Simulation summary

[r2SCAN meta-GGA] orthorhombic Ag3Au5Ga6 in Amm2 (remark: doubtful: the cell and its end members may not have kept one structure): energy of mixing ΔE_mix (reference states: Ag4Ga3 and Au4Ga3, both in space group I4mm) = -44.23 meV/atom
[DFT (PBEsol)] orthorhombic Ag3AuGa3 in Amm2 (remark: doubtful: the cell and its end members may not have kept one structure): energy of mixing ΔE_mix (reference states: Ag4Ga3 and Au4Ga3, both in space group I4mm) = -21.14 meV/atom
[DFT (PBEsol)] orthorhombic AgAu3Ga3 in Fmm2 (remark: doubtful: the cell and its end members may not have kept one structure): energy of mixing ΔE_mix (reference states: Ag4Ga3 and Au4Ga3, both in space group I4mm) = -30.49 meV/atom